Calculated properties

Calculations on SrLaFeSnO$_{6}$ [Pc, monoclinic] with r2SCAN+U, with HSE06's ε∞ yield a max. Gamma-point phonon frequency (incl. LO/TO splitting) of 705 cm⁻¹. Calculations on InV$_{3}$O$_{8}$ [P1, triclinic] with r2SCAN+U, with HSE06's ε∞ yield a max. Gamma-point phonon frequency (incl. LO/TO splitting) of 1025 cm⁻¹ and a refractive index for light polarised along the slowest principal axis of 2.33. Calculations on YZr$_{5}$O$_{12}$ [P1, triclinic] with r2SCAN, with HSE06's ε∞ yield a max. Gamma-point phonon frequency (incl. LO/TO splitting) of 765 cm⁻¹ and a refractive index for light polarised along the slowest principal axis of 2.39. Calculations on SrLaMnNbO$_{6}$ [P2$_{1}$, monoclinic] with r2SCAN, with HSE06's ε∞ yield a max. Gamma-point phonon frequency (incl. LO/TO splitting) of 733 cm⁻¹ and a static birefringence Δn(0) of 0.34. Calculations on Fe$_{2}$O(PO$_{4}$) [C2/c, monoclinic] with r2SCAN+U, with PBEsol+U's ε∞ yield a max. Gamma-point phonon frequency (incl. LO/TO splitting) of 1095 cm⁻¹ and a polar coupling factor 1/ε(∞) − 1/ε(0) of 0.0859. With r2SCAN+U, with HSE06's ε∞, we obtain for BaSr2Y2Cu2PtO10 [Cm] a max. Gamma-point phonon frequency (incl. LO/TO splitting) of 696 cm⁻¹ and a static birefringence Δn(0) of 1.12. With r2SCAN, with HSE06's ε∞, we obtain for Co$_{2}$Mn$_{3}$O$_{8}$ [Pmn2$_{1}$, orthorhombic] a max. Gamma-point phonon frequency (incl. LO/TO splitting) of 719 cm⁻¹. Calculations on GdTiSbO$_{6}$ [P312, trigonal] with r2SCAN+U, with HSE06's ε∞ yield a max. Gamma-point phonon frequency (incl. LO/TO splitting) of 738 cm⁻¹ and a refractive index for light polarised along the slowest principal axis of 2.07.